Computed values

## VIr [Pmma]
r2SCAN+rVV10 results
cohesive energy per atom: 6.80 eV/atom

## Ti2W4Al2C5 [P-6m2]
r2SCAN results
cohesive energy per atom: 7.07 eV/atom
total density of states (TDOS) at EF: 0.162 per eV per atom

## BaSi2P2ON6 [Pmn21]
r2SCAN results
cohesive energy per atom: 5.49 eV/atom

## Rb3W2Br9 [P63/m]
r2SCAN+rVV10 results
cohesive energy per atom: 3.52 eV/atom